DFT results

Ca4P2O [I4/mmm], +1.5% biaxial strain in the (110) plane | rev-vdW-DF2 | electron effective mass m* 0.27 m0